[DFT-PBEsol] NbCrCaSrO₆ (No. 7), (010) face: γ_surf = 1.41 J/m2
[the study of a defect (r2SCAN, against HSE06's band edges)] BeSiAsP (No. 9), Li substitutional on Be: dopant defect formation energy with EF at the centre of the gap = 0.98 eV
[r2SCAN+rVV10] In2TeSe4 (I4/m), (110) surface: γ_surf = 0.36 J/m2
[DFT-r2SCAN] PtCaGe₂ (No. 71), (100) face: vacuum work function = 4.04 eV